Computed values

Formula & Space group & System & Theory & Remark & Result \\
\hline
alpha-calcium difluoride & - & calcium vacancy defect next to magnesium incorporated on the calcium sublattice, in the lowest form on its migration path & DD-r2SCAN & not checked against measurements & lowest principal elastic dipole moment at charge -2 and E$_{F}$ = E$_{v}$ (positive sign: defect expands the lattice) 3.3 eV; intermediate principal double-force moment of the defect (elastic dipole, positive = expansive), charge -2, Fermi level at the top of the valence band 5.3 eV; largest eigenvalue of the defect force-dipole tensor at charge -2, with the Fermi level at the valence band edge (positive when the defect expands the lattice) 7.7 eV \\
amorphous ternary oxide containing indium and zinc in a mole ratio of 1 to 1 & - & O atom (bonded to 1 In and 2 Zn; 3.85 Å from the defect) at an O vacancy holding one H (charge +1; as H on metal; the missing O was bonded to 1 In and 2 Zn; nearest metals Zn at 1.7 Å, Zn at 1.9 Å, In at 2.2 Å, Zn at 3.3 Å and Zn at 3.5 Å) & r2SCAN & such values missed their lab check; a learned potential made the glass & ¹⁷O NMR quadrupolar coupling parameter C_Q 5.24 MHz; electric field gradient asymmetry parameter 0.66 \\
CH$_{3}$CH$_{2}$I(ads) → C$_{2}$H$_{5}$(ads) + I(ads) on Mo(110) at an I precoverage of 5.3 nm⁻² & - & 1.12 nm² cell & rev-vdW-DF2 & this method missed its lab check on clean surfaces' barriers & reaction barrier measured from the adsorbed reactant 0.61 eV; transition-state destabilisation relative to the clean surface, both energies referenced to the gas (positive = less stable) 1.00 eV \\
a-SiO$_{2}$ terminated by OSi(CH3)3 (2.1 nm⁻²) and OH (2.1 nm⁻²) & - & F atom (bonded to Mo; one of 6 alike) of intact adsorbed MoF6, coverage 0.69 per nm² & r2SCAN ΔSCF on r2SCAN+rVV10 geometries & not checked against measurements; one small patch, and a learned potential made the glass; the surface is metastable, as it has a lower form; at best metastable, as a reacted form is lower; less sure, as electrons probably drifted into a level that the hole pulls down & F 1s core-electron binding energy shift (ΔCEBE) relative to F bound to Mo in an isolated MoF$_{6}$ molecule -2.25 eV; final-state relaxation contribution to the F 1s chemical shift from fluorine bonded to molybdenum in the free MoF$_{6}$ molecule -1.14 eV \\
hexagonal tantalum diboride (TaB$_{2}$) & P6/mmm & sodium diffusion via vacancies, on Ta's site, paired with a vacancy of Ta & optB86b-vdW on r2SCAN geometries & not checked against measurements; a structure wasn't relaxed in its final electronic state; activation energies built on it missed their lab check & in-plane migration barrier, (001) plane 6.55 eV; upper bound on the 3D migration barrier 8.67 eV; highest saddle-point energy for solute jumps, relative to the most stable solute–vacancy pair 3.34 eV \\
amorphous indium gallium zinc oxide with an atomic ratio of In:Ga:Zn = 1:2:1 & - & Ga atom (neighbours O at 1.92, 1.93, 1.98 and 2.06 Å; H at 1.66 Å; nearest metal Zn at 2.88 Å; 1.66 Å from the defect) at an O vacancy holding one H (charge +1; as H on metal; the missing O was bonded to 1 In, 1 Ga and 1 Zn; nearest metals Zn at 2.0 Å, Ga at 2.0 Å, In at 2.9 Å, Ga at 3.1 Å and Ga at 3.2 Å) & r2SCAN & not checked against measurements; a learned potential made the glass; without the cell's charged background, about 0.2 eV higher per unit of positive charge; with the core hole its sign may differ & initial-state chemical shift of the Ga 1s binding energy from its mean in the defect-free film 0.67 eV; initial-state Ga 1s core-level binding energy shift relative to the same atom in the defect-free structure 0.40 eV \\
H_i in amorphous InGaZnO$_{4}$ & - & 168-atom sample no. 5, Fermi level at the conduction band minimum, against ½H2 & HISS & a learned potential made the glass; the activation energy is too high, to judge by measurements & formation plus migration energy for long-range diffusion, from the lowest-energy site, charge state +1 0.62 eV \\
post-reactive complex for WF$_{6}$ + Si(OH)(OSiH$_{3}$)$_{3}$ → W(OH)F$_{5}$ + SiF(OSiH$_{3}$)$_{3}$ (gas phase) & - & singlet; second reactant: a molecular model of a lone silanol; surface modeled: silica & ωB97M-V//ωB97X-D3(BJ) & not checked against measurements & enthalpy at 298 K with respect to the infinitely separated reactants -66.1 kJ/mol \\
wet-etch reaction in which liquid water breaks the Si-Si bond of silicon modeled as a SiH(SiH$_{3}$)$_{2}$-SiH$_{3}$ cluster & - & 1 further explicit water, in pure water, direct path with no adduct & r2SCAN-D4/SMD//B3LYP-D4 & this method missed its lab check; a structure keeps a stray imaginary mode & transition-state Gibbs energy measured from the separated reactants, for formation of the Si-O bond, breaking of the Si-Si bond and transfer of H, 25 °C 159.2 kJ/mol \\
a 3-atom Nb cluster on hydroxylated α-Al2O3(0001), with 15.3 bridging OH per nm² & - & lowest form found, unreacted with the surface & r2SCAN+rVV10 & this method missed its lab check; may include a change of the surface itself; rests on an intact structure that is metastable against reacting with the surface & per-atom dissociation energy of the supported cluster into isolated adatoms 1.75 eV; detachment energy of one atom to an isolated adatom 2.57 eV; excess energy per atom relative to the bulk metal 3.54 eV; binding energy per atom relative to free atoms (positive = bound) 3.22 eV \\
F-terminated bixbyite In$_{2}$O$_{3}$(111) (3.4 F nm⁻²) & - & ligand transfer F* + HBr → Br* + HF, which hands Br to a top In atom (originally bonded to 3 O and 3 F), 1.78 nm² cell & r2SCAN+rVV10 & - & bond length of the newly formed Br–In bond in the product state 2.75 Å \\
orthorhombic zirconium disilicide (ZrSi$_{2}$) & Cmcm & solute Zn atoms, rich limits set by the pure elements or spontaneous vacancies, ignoring other compounds & RPBE on r2SCAN geometries & not checked against measurements & activation energy for interstitial diffusion at equilibrium under Zr-rich conditions, referenced to the most stable site 4.23 eV; activation energy for interstitial diffusion at equilibrium under Si-rich conditions, referenced to the most stable site 3.40 eV \\